First-principles data

When InGaS3 (space group Cmc21) is calculated with r2SCAN+rVV10, the mass per unit volume is 4.18 g/cm3, the energy relative to competing phases is -9 meV atom⁻¹ and the E_coh per atom is 3.78 eV atom⁻¹.
When SnBeCu2Te4 (space group #121) is calculated with r2SCAN, the mass per unit volume is 5.87 g/cm3, the energy relative to competing phases is 23 meV atom⁻¹ and the E_coh per atom is 3.22 eV atom⁻¹.
We ran r2SCAN+rVV10 on Pt3La4Te (space group #63) and found that its mass per unit volume is 9.69 g/cm3, its energy relative to competing phases is 54 meV atom⁻¹, its E_coh per atom is 6.06 eV atom⁻¹ and its DOS at the Fermi level is 0.70 per eV per atom.
Measurements on Mn2GeO4 (Imma) find a density of 5.13 g/cm³ (β, modified spinel, X-ray density, quenched from high pressure, X-ray diffraction). When beta-manganese(II) orthogermanate is calculated with r2SCAN, the mass per unit volume is 5.16 g/cm3, the energy relative to competing phases is 8 meV atom⁻¹ and the E_coh per atom is 5.01 eV atom⁻¹.
Experimentally, CaSnB2O6 (R-3) has a density of 4.2 g/cm³ (nordenskiöldine). We ran r2SCAN on dolomite-type CaSnB2O6 and found that its mass per unit volume is 4.17 g/cm3, its energy relative to competing phases is -16 meV atom⁻¹ and its E_coh per atom is 6.11 eV atom⁻¹.
When CuNa3I4 (space group #31) is calculated with r2SCAN, the mass per unit volume is 3.37 g/cm3, the energy relative to competing phases is 83 meV atom⁻¹ and the E_coh per atom is 2.60 eV atom⁻¹.
When V3Ba2O9 (space group #4) is calculated with r2SCAN+U, the mass per unit volume is 4.54 g/cm3 and the energy relative to competing phases is -1 meV atom⁻¹.
We ran HSE06 on Rb3SrNb4P8O32 (space group #12) and found that its mass per unit volume is 3.20 g/cm3 and its energy relative to competing phases is 11 meV atom⁻¹.
When ULa6O12 (space group #148) is calculated with r2SCAN+rVV10, the mass per unit volume is 6.69 g/cm3, the energy relative to competing phases is -39 meV atom⁻¹ and the E_coh per atom is 7.22 eV atom⁻¹.
We ran r2SCAN+rVV10 on PbSn2Ge (space group I-42d) and found that its mass per unit volume is 6.55 g/cm3, its E_coh per atom is 3.41 eV atom⁻¹ and its DOS at the Fermi level is 0.078 per eV per atom.
When Pt2Ca2Si (space group #15) is calculated with r2SCAN, the mass per unit volume is 8.01 g/cm3, the energy relative to competing phases is -16 meV atom⁻¹, the E_coh per atom is 5.12 eV atom⁻¹ and the DOS at the Fermi level is 0.42 per eV per atom.
In the lab, LiNO3 (R-3c) shows a density of 2.38 g/cm³ (hexagonal). We ran r2SCAN on LiNO3 (space group R-3c) and found that its mass per unit volume is 2.42 g/cm3, its energy relative to competing phases is -268 meV atom⁻¹ and its E_coh per atom is 4.01 eV atom⁻¹.